{"compound": "α-cristobalite SiO2(101) with 4.9 single silanols per nm²", "system": "Zn atom (in Cl3HfOZn; bonded to O, and to O of the surface) of the adsorbed product of the step Zn-O-H* + HfCl4 → Zn-O-HfCl3* + HCl (earlier: ZnMe2 binds at O-H and loses Me as CH4, then H2O replaces the grafted group's Me with OH, releasing CH4), coverage 0.61 per nm²", "method": "r²SCAN ΔSCF on r²SCAN+rVV10 geometries", "remark": "not checked against measurements; the product may have lower forms", "core-level Zn 2p3/2 binding-energy shift (relative to Zn bonded to 2 C in gaseous ZnMe2) [eV]": -0.45, "initial-state part of the Zn 2p3/2 shift (relative to Zn bonded to 2 C in gaseous ZnMe2) [eV]": -0.02, "final-state (screening) part of the Zn 2p3/2 shift (relative to Zn bonded to 2 C in gaseous ZnMe2) [eV]": -0.43}
{"compound": "bare amorphous InGaZnO4", "system": "surface Zn atom (bonded to 3 O, and to Cl of the adsorbate; 1.2 Å below the adsorbate-free surface's top heavy atom) beside intact adsorbed SiCl4, coverage 0.86 per nm²", "method": "r²SCAN ΔSCF on r²SCAN+rVV10 geometries", "remark": "its lab check passed, but had no case like this; one small patch, and a learned potential made the glass; at best metastable, as a reacted form is lower", "XPS chemical shift of Zn 2p3/2 from the substrate component [eV]": 1.14, "initial-state term of ΔEB(Zn 2p3/2) relative to the substrate line [eV]": 1.00, "screening component of the substrate-referenced zinc 2p3/2 binding-energy shift [eV]": 0.14}
{"compound": "bare Al(111)", "system": "Zn atom (bonded to 2 C, and to 2 Al of the surface) of intact adsorbed ZnEt2, coverage 0.91 per nm²", "method": "r²SCAN ΔSCF on r²SCAN+rVV10 geometries", "remark": "not checked against measurements; at best metastable, as a reacted form is lower", "core-level Zn 2p3/2 binding-energy shift (relative to Zn bonded to 2 C in gaseous ZnEt2, after adding the adsorbate-free surface's work function) [eV]": -3.07, "initial-state part of the Zn 2p3/2 shift (relative to Zn bonded to 2 C in gaseous ZnEt2, after adding the adsorbate-free surface's work function) [eV]": 0.40, "final-state (screening) part of the Zn 2p3/2 shift (relative to Zn bonded to 2 C in gaseous ZnEt2, after adding the adsorbate-free surface's work function) [eV]": -3.47}
{"compound": "clean wz-ZnO(10-10) surface", "system": "surface Zn atom (bonded to 3 O, and to Cl of the adsorbate; 0.1 Å below the adsorbate-free surface's top heavy atom) beside the adsorbed product of the step MoO2Cl2 → MoO2Cl* + Cl*, surface concentration Γ = 0.75 nm⁻²", "method": "r²SCAN ΔSCF on r²SCAN+rVV10 geometries", "remark": "its lab check passed, but had no case like this; the product may have lower forms", "XPS chemical shift of Zn 2p3/2 from the substrate component [eV]": 0.27, "initial-state term of ΔEB(Zn 2p3/2) relative to the substrate line [eV]": 0.27, "screening component of the substrate-referenced zinc 2p3/2 binding-energy shift [eV]": 0.00}
{"compound": "Ir(111), with a quarter layer of O in fcc hollows (2×2)", "system": "Zn atom (in C2H5Zn; bonded to C, and to 3 Ir of the surface) of reacted ZnEt2 (split into C2H5Zn (on Ir) and C2H5 (on Ir)), coverage 0.98 per nm²", "method": "PBEsol ΔSCF on r²SCAN+rVV10 geometries", "remark": "not checked against measurements; other products may be lower", "core-level Zn 2p3/2 binding-energy shift (relative to Zn bonded to 2 C in gaseous ZnEt2, after adding the adsorbate-free surface's work function) [eV]": -1.73}
{"compound": "β-Si3N4(0001) surface with 6.0 NH2 and 6.0 NH groups per nm²", "system": "Zn atom (bonded to 2 C, and to N of the surface) of intact adsorbed ZnMe2, surface concentration Γ = 0.67 nm⁻²", "method": "PBEsol ΔSCF on r²SCAN+rVV10 geometries", "remark": "not checked against measurements", "core-level Zn 2p3/2 binding-energy shift (relative to Zn bonded to 2 C in gaseous ZnMe2) [eV]": -3.23}
{"compound": "bare RuAl(110)", "system": "Zn atom (bonded to 2 C, and to 2 Ru of the surface) of intact adsorbed ZnMe2, coverage 1.00 per nm²", "method": "RPBE ΔSCF on r²SCAN+rVV10 geometries", "remark": "not checked against measurements; at best metastable, as a reacted form is lower", "core-level Zn 2p3/2 binding-energy shift (relative to Zn bonded to 2 C in gaseous ZnMe2, after adding the adsorbate-free surface's work function) [eV]": -2.71}